Compound; System; Method; Remark; Shift of the onset of the O K-edge absorption (relative to the same atom without the defect, mean over 36 sites) [eV]; Shift of the onset of the O K-edge absorption (relative to the same atom without the defect, lowest of 36 sites) [eV]; Shift of the onset of the O K-edge absorption (relative to the same atom without the defect, highest of 36 sites) [eV]; Scatter (1σ) of the shift of the onset of the O K-edge absorption (over 36 sites) [eV]; Shift of the onset of the O K-edge absorption (relative to the same atom without the defect, mean over the 4 sites where it's bonded to 2 In and 1 Ga) [eV]; Shift of the onset of the O K-edge absorption (relative to the same atom without the defect, mean over the 5 sites where it's bonded to 2 In, 1 Ga and 1 Zn) [eV]
amorphous InGaZnO_x (In/Ga/Zn molar ratio 3/2/1); O atom (of those within 4 Å) whose 1s level changes most at an O vacancy (charge +2); r2SCAN with half a core hole; "such values missed their lab check; a learned potential made the glass; some sites aren't minima in HSE06; some sites include a lasting rearrangement of the glass"; -0.24; -1.76; 0.70; 0.50; -0.35; 0.06